{"compound": "rhombohedral Gd6UO12", "method": "MACE-MPA-0 (machine-learned potential)", "isotropic shear modulus μ (Hill approximation) [GPa]": 53.33, "VRH-averaged elastic modulus E [GPa]": 141.2, "second-order elastic constant C11 [GPa]": 208.9, "second-order elastic constant C12 [GPa]": 113.9, "second-order elastic constant C13 [GPa]": 85.40, "second-order elastic constant C33 [GPa]": 214.9}
{"compound": "Ca2CrVO6", "space_group": "No. 12", "method": "MACE-MPA-0+D3(BJ) (machine-learned potential)", "isotropic shear modulus μ (Hill approximation) [GPa]": 67.36, "VRH-averaged elastic modulus E [GPa]": 177.5, "Poisson's ratio (Voigt–Reuss–Hill average)": 0.318, "speed of sound (longitudinal, polycrystalline) [km/s]": 7.742, "transverse elastic wave velocity in the polycrystal [km/s]": 4.001, "Debye temperature derived from elastic moduli [K]": 599.4}
{"compound": "TiPd3Au2", "space_group": "Cmmm", "method": "EAM (force field)", "isotropic shear modulus μ (Hill approximation) [GPa]": 34.10, "VRH-averaged elastic modulus E [GPa]": 95.34, "Poisson's ratio (Voigt–Reuss–Hill average)": 0.398, "speed of sound (longitudinal, polycrystalline) [km/s]": 3.929, "transverse elastic wave velocity in the polycrystal [km/s]": 1.617, "Debye temperature derived from elastic moduli [K]": 215.6}
{"compound": "HfFe4Al8", "space_group": "No. 139", "system": "at 5 GPa", "method": "MACE-MPA-0 (machine-learned potential)", "isotropic shear modulus μ (Hill approximation) [GPa]": 94.37, "VRH-averaged elastic modulus E [GPa]": 236.3, "second-order elastic constant C11 [GPa]": 321.9, "second-order elastic constant C12 [GPa]": 51.26, "second-order elastic constant C13 [GPa]": 84.05, "second-order elastic constant C33 [GPa]": 351.7}
{"compound": "Mn2V2Se3S3", "space_group": "Pm", "method": "MACE-MPA-0 (machine-learned potential)", "isotropic shear modulus μ (Hill approximation) [GPa]": 30.39, "VRH-averaged elastic modulus E [GPa]": 73.57, "Poisson's ratio (Voigt–Reuss–Hill average)": 0.210, "speed of sound (longitudinal, polycrystalline) [km/s]": 4.088, "transverse elastic wave velocity in the polycrystal [km/s]": 2.476, "Debye temperature derived from elastic moduli [K]": 309.4}
{"compound": "K4NiPdSe4", "space_group": "No. 12", "method": "MACE-MPA-0 (machine-learned potential)", "isotropic shear modulus μ (Hill approximation) [GPa]": 12.85, "VRH-averaged elastic modulus E [GPa]": 32.95, "Poisson's ratio (Voigt–Reuss–Hill average)": 0.282, "speed of sound (longitudinal, polycrystalline) [km/s]": 3.318, "transverse elastic wave velocity in the polycrystal [km/s]": 1.828, "Debye temperature derived from elastic moduli [K]": 200.9}
{"compound": "In4GaP4Bi", "space_group": "No. 160", "method": "SevenNet-0 (machine-learned potential)", "isotropic shear modulus μ (Hill approximation) [GPa]": 21.52, "VRH-averaged elastic modulus E [GPa]": 56.40, "second-order elastic constant C11 [GPa]": 85.87, "second-order elastic constant C12 [GPa]": 35.17, "second-order elastic constant C13 [GPa]": 31.07, "second-order elastic constant C33 [GPa]": 79.97}
{"compound": "TaMnCoRh", "space_group": "No. 119", "method": "PET-OMat-S (machine-learned potential)", "remark": "doubtful: it relaxed to a cell whose proportions differ from the given one's by over 8%", "isotropic shear modulus μ (Hill approximation) [GPa]": 56.89, "VRH-averaged elastic modulus E [GPa]": 154.8, "Γ-point frequency of the computational cell's topmost phonon branch [cm⁻¹]": 235.1, "Poisson's ratio (Voigt–Reuss–Hill average)": 0.360, "speed of sound (longitudinal, polycrystalline) [km/s]": 4.718, "transverse elastic wave velocity in the polycrystal [km/s]": 2.205}
{"compound": "MnFe4", "space_group": "No. 12", "method": "MACE-MPA-0 (machine-learned potential)", "isotropic shear modulus μ (Hill approximation) [GPa]": 81.79, "VRH-averaged elastic modulus E [GPa]": 203.0, "Poisson's ratio (Voigt–Reuss–Hill average)": 0.241, "speed of sound (longitudinal, polycrystalline) [km/s]": 5.467, "transverse elastic wave velocity in the polycrystal [km/s]": 3.194, "Debye temperature derived from elastic moduli [K]": 466.8}
{"compound": "ordered ZrV2MoSi1.5Ge0.5", "space_group": "No. 5", "method": "PET-OMAD-S (machine-learned potential)", "isotropic shear modulus μ (Hill approximation) [GPa]": 87.03, "VRH-averaged elastic modulus E [GPa]": 221.9, "Poisson's ratio (Voigt–Reuss–Hill average)": 0.275, "speed of sound (longitudinal, polycrystalline) [km/s]": 6.411, "transverse elastic wave velocity in the polycrystal [km/s]": 3.573, "Debye temperature derived from elastic moduli [K]": 481.1}
{"compound": "Sn7STe6", "space_group": "No. 12", "method": "PET-OMAD-S (machine-learned potential)", "isotropic shear modulus μ (Hill approximation) [GPa]": 21.75, "VRH-averaged elastic modulus E [GPa]": 56.28, "Poisson's ratio (Voigt–Reuss–Hill average)": 0.294, "speed of sound (longitudinal, polycrystalline) [km/s]": 3.391, "transverse elastic wave velocity in the polycrystal [km/s]": 1.832, "Debye temperature derived from elastic moduli [K]": 196.3}
{"compound": "IrPt4Al5", "space_group": "No. 123", "method": "PET-OMat-S (machine-learned potential)", "isotropic shear modulus μ (Hill approximation) [GPa]": 34.37, "VRH-averaged elastic modulus E [GPa]": 97.20, "second-order elastic constant C11 [GPa]": 199.3, "second-order elastic constant C12 [GPa]": 182.7, "second-order elastic constant C13 [GPa]": 181.8, "second-order elastic constant C33 [GPa]": 207.7}
{"compound": "BeCdHgTe3", "space_group": "No. 8", "method": "PET-MAD-S 1.6 (machine-learned potential)", "isotropic shear modulus μ (Hill approximation) [GPa]": 18.96, "VRH-averaged elastic modulus E [GPa]": 49.66, "Poisson's ratio (Voigt–Reuss–Hill average)": 0.309, "speed of sound (longitudinal, polycrystalline) [km/s]": 3.276, "transverse elastic wave velocity in the polycrystal [km/s]": 1.721, "Debye temperature derived from elastic moduli [K]": 183.5}
{"compound": "WOCl4", "space_group": "No. 79", "method": "vdW-DF3-opt1", "isotropic shear modulus μ (Hill approximation) [GPa]": 12.01, "VRH-averaged elastic modulus E [GPa]": 29.50, "second-order elastic constant C11 [GPa]": 20.20, "second-order elastic constant C12 [GPa]": 10.75, "second-order elastic constant C13 [GPa]": 9.48}
{"compound": "Co3Cu5", "space_group": "Pmm2", "method": "SevenNet-0 (machine-learned potential)", "isotropic shear modulus μ (Hill approximation) [GPa]": 41.36, "VRH-averaged elastic modulus E [GPa]": 113.5, "Poisson's ratio (Voigt–Reuss–Hill average)": 0.372, "speed of sound (longitudinal, polycrystalline) [km/s]": 4.762, "transverse elastic wave velocity in the polycrystal [km/s]": 2.151, "Debye temperature derived from elastic moduli [K]": 320.1}
{"compound": "Y3FeMg5", "space_group": "No. 189", "method": "GGA-PBEsol", "remark": "not the ground state", "isotropic shear modulus μ (Hill approximation) [GPa]": 17.80, "VRH-averaged elastic modulus E [GPa]": 47.34, "second-order elastic constant C11 [GPa]": 61.17, "second-order elastic constant C12 [GPa]": 35.95, "second-order elastic constant C13 [GPa]": 42.30, "second-order elastic constant C33 [GPa]": 54.72}
{"compound": "SrIn2CdCl6", "space_group": "No. 146", "method": "GGA-PBEsol", "isotropic shear modulus μ (Hill approximation) [GPa]": 5.99, "VRH-averaged elastic modulus E [GPa]": 16.56, "second-order elastic constant C11 [GPa]": 39.80, "second-order elastic constant C12 [GPa]": 30.05, "second-order elastic constant C13 [GPa]": 19.24}
{"compound": "GaAsS4", "space_group": "No. 82", "method": "PET-OMat-S (machine-learned potential)", "isotropic shear modulus μ (Hill approximation) [GPa]": 11.27, "VRH-averaged elastic modulus E [GPa]": 27.45, "second-order elastic constant C11 [GPa]": 30.87, "second-order elastic constant C12 [GPa]": -0.90, "second-order elastic constant C13 [GPa]": 16.78, "second-order elastic constant C33 [GPa]": 32.01}
{"compound": "GaBSi4As2", "space_group": "No. 82", "method": "PET-MAD-S 1.6 (machine-learned potential)", "isotropic shear modulus μ (Hill approximation) [GPa]": 58.48, "VRH-averaged elastic modulus E [GPa]": 143.7, "second-order elastic constant C11 [GPa]": 143.1, "second-order elastic constant C12 [GPa]": 61.78, "second-order elastic constant C13 [GPa]": 59.30, "second-order elastic constant C33 [GPa]": 147.1}
{"compound": "Ba4CuAuSi6", "space_group": "No. 42", "method": "SevenNet-0 (machine-learned potential)", "isotropic shear modulus μ (Hill approximation) [GPa]": 18.85, "VRH-averaged elastic modulus E [GPa]": 50.28, "Poisson's ratio (Voigt–Reuss–Hill average)": 0.334, "speed of sound (longitudinal, polycrystalline) [km/s]": 3.813, "transverse elastic wave velocity in the polycrystal [km/s]": 1.904, "Debye temperature derived from elastic moduli [K]": 214.6}
{"compound": "Mn2Co3Al", "space_group": "No. 65", "method": "PET-OMat-S (machine-learned potential)", "isotropic shear modulus μ (Hill approximation) [GPa]": 93.47, "VRH-averaged elastic modulus E [GPa]": 241.6, "Poisson's ratio (Voigt–Reuss–Hill average)": 0.292, "speed of sound (longitudinal, polycrystalline) [km/s]": 6.491, "transverse elastic wave velocity in the polycrystal [km/s]": 3.518, "Debye temperature derived from elastic moduli [K]": 517.9}
{"compound": "MnCo2Pb", "space_group": "No. 225", "method": "MACE-MPA-0 (machine-learned potential)", "isotropic shear modulus μ (Hill approximation) [GPa]": 62.05, "VRH-averaged elastic modulus E [GPa]": 164.2, "second-order elastic constant C11 [GPa]": 201.7, "second-order elastic constant C12 [GPa]": 130.9, "second-order elastic constant C44 [GPa]": 90.32, "Poisson's ratio (Voigt–Reuss–Hill average)": 0.323}
{"compound": "SmMgPO", "space_group": "R-3m", "method": "MACE-MPA-0 (machine-learned potential)", "isotropic shear modulus μ (Hill approximation) [GPa]": 52.43, "VRH-averaged elastic modulus E [GPa]": 133.1, "second-order elastic constant C11 [GPa]": 148.3, "second-order elastic constant C12 [GPa]": 66.22, "second-order elastic constant C13 [GPa]": 61.07, "second-order elastic constant C33 [GPa]": 195.0}
{"compound": "ordered ZnGe0.5Si0.5As2", "space_group": "No. 1", "method": "PET-OMat-S (machine-learned potential)", "isotropic shear modulus μ (Hill approximation) [GPa]": 34.45, "VRH-averaged elastic modulus E [GPa]": 86.62, "Poisson's ratio (Voigt–Reuss–Hill average)": 0.257, "speed of sound (longitudinal, polycrystalline) [km/s]": 4.696, "transverse elastic wave velocity in the polycrystal [km/s]": 2.684, "Debye temperature derived from elastic moduli [K]": 312.0}